DFT results

AgGaP2S6 (space group C2) by HSE06+D3 => calculated smallest direct gap 2.480 eV, mh* (harmonic average over directions) 0.845 m0